Simulation summary

Compound	System	Theory	Remark	Result
Si-O bond-breaking step in wet etching of low-k OSG (modeled by the Si(CH3)(OH)2-OSiH3 cluster) by H3PO4 plus H3O⁺ in water	3 additional explicit water molecules, 1 M preassociated etchant, associative pathway	r2SCAN-D4/SMD//B3LYP-D4	this method missed its lab check	Gibbs free energy of association of the separated reactants into the reactant complex at 25 °C 7.1 kJ mol⁻¹; Gibbs free energy of the first transition state (Si-O bond formation and H transfer) relative to the separated reactants at 25 °C 65.8 kJ mol⁻¹; relative Gibbs energy of the intermediate adduct (25 °C, separated reactants taken as zero) 61.0 kJ mol⁻¹; Gibbs free energy ΔG at 25 °C of the second transition state, in which the Si–O bond breaks and H is transferred, referenced to infinitely separated reactants 66.7 kJ mol⁻¹; ΔG of the product complex vs. separated reactants (25 °C) 23.4 kJ mol⁻¹
aqueous cleavage of the Si-O bond of Si(CH3)3-OSi(OH)3 (a cluster model of a silylated oxide or low-k film) by water	microsolvated by 3 additional waters, in pure water, direct adduct-free channel	ωB97M-V/C-PCM//B3LYP-D4	this method missed its lab check	Gibbs free energy of association of the separated reactants into the reactant complex at 25 °C 12.7 kJ mol⁻¹; relative free energy of the TS (Si-O formation, Si-O cleavage and 3 H transfers, separated reactants = 0, 25 °C) 157.7 kJ mol⁻¹; ΔG of the product complex vs. separated reactants (25 °C) 26.4 kJ mol⁻¹
aqueous cleavage of the Si-C bond of SiF-CH2 at a corner of the cage Si4(CH2)6, whose other corners bear H (a cluster model of SiC) by HF	3 added explicit waters, c(etchant) = 1 mol/L, along the associative path	PBE0-D3(BJ)/SMD//B3LYP-D4	this method missed its lab check	Gibbs free energy of association of the separated reactants into the reactant complex at 25 °C 27.4 kJ mol⁻¹; relative Gibbs energy of the intermediate adduct (25 °C, separated reactants taken as zero) 132.6 kJ mol⁻¹; Gibbs free energy of TS2 (Si–C bond cleavage with 2 H transfers) relative to the separated reactants at 25 °C 174.4 kJ mol⁻¹; ΔG of the product complex vs. separated reactants (25 °C) -49.5 kJ mol⁻¹
aqueous Si–O hydrolysis (cluster: Si(OSiH3)F2-OSiH3, model for: SiO2, reagent: H2O, assisting species: NH3)	3 added explicit waters, c(etchant) = 1 mol/L, along the associative path	LC-ωPBE-D3(BJ)/SMD//B3LYP-D4	this method missed its lab check	Gibbs free energy of association of the separated reactants into the reactant complex at 25 °C 32.3 kJ mol⁻¹; Gibbs free energy of the first transition state (Si-O bond formation and H transfer) relative to the separated reactants at 25 °C 41.2 kJ mol⁻¹; relative Gibbs energy of the intermediate adduct (25 °C, separated reactants taken as zero) -15.1 kJ mol⁻¹; ΔG_TS2 relative to the free reactants (Si-O breaking, T = 25 °C) 43.2 kJ mol⁻¹; ΔG of the product complex vs. separated reactants (25 °C) -9.9 kJ mol⁻¹
HF2⁻-induced splitting of the Si–N bond of the water-solvated silicon nitride cluster Si(NH2)(OH)2-N(SiH3)2	3 added explicit waters, c(etchant) = 1 mol/L, along the associative path	PBE0-D3(BJ)/SMD//B3LYP-D4	this method missed its lab check	Gibbs free energy of association of the separated reactants into the reactant complex at 25 °C 4.3 kJ mol⁻¹; Gibbs free energy of the first transition state (Si-F bond formation) relative to the separated reactants at 25 °C 41.6 kJ mol⁻¹; ΔG for forming the first intermediate, an adduct, from the separate reactants at 25 °C -5.1 kJ mol⁻¹; Gibbs free energy change ΔG on going from the separated reactants to the second TS (Si–F bond formation) at 25 °C 27.3 kJ mol⁻¹; Gibbs free energy of the second intermediate (adduct) relative to the separated reactants at 25 °C -10.9 kJ mol⁻¹; relative Gibbs energy of intermediate 3 (adduct, 25 °C, separated reactants = 0) 41.8 kJ mol⁻¹
the aqueous cleavage of the Si-O bond of Si(CH3)3-OH (a cluster model of a low-k organosilicate) by H3PO4	3 further explicit waters, etchant at 1 mol/L, direct path with no adduct	LC-ωPBE-D3(BJ)/SMD//B3LYP-D4	this method missed its lab check	Gibbs free energy of association of the separated reactants into the reactant complex at 25 °C 23.0 kJ mol⁻¹; ΔG of the product complex vs. separated reactants (25 °C) 0.5 kJ mol⁻¹
Si–Sn bond cleavage in SiH2(OH)-SnH3 (a cluster model of SiGeSn) by OH⁻ in aqueous solution	3 added explicit waters, c(etchant) = 1 mol/L, along the associative path	ωB97M-V/C-PCM//B3LYP-D4	this method missed its lab check	Gibbs free energy of association of the separated reactants into the reactant complex at 25 °C -19.0 kJ mol⁻¹; Gibbs free energy of the first transition state (Si-O bond formation and H transfer) relative to the separated reactants at 25 °C 30.0 kJ mol⁻¹; ΔG for forming the first intermediate, an adduct, from the separate reactants at 25 °C -0.1 kJ mol⁻¹; ΔG_TS2 relative to the free reactants (Si-Sn breaking, T = 25 °C) 10.7 kJ mol⁻¹; relative free energy of the bond-cleaved second intermediate bearing a new group on its center (25 °C, sum of isolated reactants set to zero) -78.1 kJ mol⁻¹; ΔG(TS3, H transfer) vs. separated reactants at 25 °C -37.9 kJ mol⁻¹
aqueous cleavage of the Si-Si bond of Si(OSiH3)(SiH3)(OH)-SiH3 (a cluster model of silicon with oxygen) by HF	3 added explicit waters, c(etchant) = 1 mol/L, along the associative path	LC-ωPBE-D3(BJ)/SMD//B3LYP-D4	this method missed its lab check	Gibbs free energy of association of the separated reactants into the reactant complex at 25 °C 18.6 kJ mol⁻¹; relative Gibbs energy of the intermediate adduct (25 °C, separated reactants taken as zero) 53.0 kJ mol⁻¹; ΔG(25 °C) for separated reactants → TS2 (3 H transfers accompanying Si–Si cleavage) 90.5 kJ mol⁻¹; ΔG of the product complex vs. separated reactants (25 °C) -102.4 kJ mol⁻¹
the aqueous cleavage of the Si-O bond of Si(CH3)(OH)2-OH (a cluster model of a low-k organosilicate) by HF with H3O⁺	3 further explicit waters, etchant at 1 mol/L, its parts already together, associative path	r2SCAN-D4/SMD//B3LYP-D4	this method missed its lab check	Gibbs free energy of association of the separated reactants into the reactant complex at 25 °C 17.4 kJ mol⁻¹; ΔG_TS1 vs. isolated reactants (Si–F bond making plus 3 H transfers, T = 25 °C) 59.3 kJ mol⁻¹; ΔG for forming the first intermediate, an adduct, from the separate reactants at 25 °C 25.1 kJ mol⁻¹; Gibbs free energy of the second intermediate (adduct) relative to the separated reactants at 25 °C 24.8 kJ mol⁻¹; ΔG of the product complex vs. separated reactants (25 °C) -8.2 kJ mol⁻¹
aqueous cleavage of the Si-Ge bond of Si(OSiH3)(GeH3)2-GeH3 (a cluster model of SiGe under its native oxide) by F⁻	3 added explicit waters, c(etchant) = 1 mol/L, along the associative path	ωB97M-V/C-PCM//B3LYP-D4	this method missed its lab check	Gibbs free energy of association of the separated reactants into the reactant complex at 25 °C 46.6 kJ mol⁻¹; Gibbs free energy of the first transition state (Si-F bond formation) relative to the separated reactants at 25 °C 59.0 kJ mol⁻¹; ΔG for forming the first intermediate, an adduct, from the separate reactants at 25 °C 25.5 kJ mol⁻¹; relative free energy of the bond-cleaved second intermediate bearing a new group on its center (25 °C, sum of isolated reactants set to zero) 27.4 kJ mol⁻¹; ΔG(TS3) vs. separated reactants (Si–O formation, H transfer, 25 °C) 52.6 kJ mol⁻¹; ΔG of the product complex vs. separated reactants (25 °C) -54.8 kJ mol⁻¹
Si–Ge bond cleavage in SiHF2-GeH3 (a cluster model of SiGe) by OH⁻ in aqueous solution	3 added explicit waters, c(etchant) = 1 mol/L, along the associative path	LC-ωPBE-D3(BJ)/SMD//B3LYP-D4	this method missed its lab check	Gibbs free energy of association of the separated reactants into the reactant complex at 25 °C 36.0 kJ mol⁻¹; ΔG for forming the first intermediate, an adduct, from the separate reactants at 25 °C -53.9 kJ mol⁻¹; ΔG_TS2 relative to the free reactants (Si-Ge breaking, T = 25 °C) -2.7 kJ mol⁻¹; relative free energy of the bond-cleaved second intermediate bearing a new group on its center (25 °C, sum of isolated reactants set to zero) -23.2 kJ mol⁻¹; ΔG(TS3, H transfer) vs. separated reactants at 25 °C -27.7 kJ mol⁻¹; ΔG of the product complex vs. separated reactants (25 °C) -149.0 kJ mol⁻¹
aqueous cleavage of the Zn-O bond of Zn(OH)(H2O)2-OIn(OH)2(H2O) (a cluster model of an oxide of In, Ga, Zn or Sn, such as IGZO or ITO) by HF with H3O⁺	via initial addition of the incoming ligand to the metal, 1 M etchant as a preformed complex, 3 added explicit waters	r2SCAN-D4/SMD//B3LYP-D4	this method missed its lab check; includes the metal's uptake of water; the metal may hold too few waters; forms with a further bridge, which can be much lower, were left out	Gibbs free energy of association of the separated reactants into the reactant complex at 25 °C -92.9 kJ mol⁻¹; Gibbs free energy of the first transition state (Zn-F bond formation) relative to the separated reactants at 25 °C -75.5 kJ mol⁻¹; ΔG of the intermediate vs. separated reactants (bond intact, new ligand other than H2O on the metal, 25 °C) -103.0 kJ mol⁻¹; ΔG_TS2 relative to the free reactants (Zn-O breaking, T = 25 °C) -59.5 kJ mol⁻¹; ΔG of the product complex vs. separated reactants (25 °C) -72.8 kJ mol⁻¹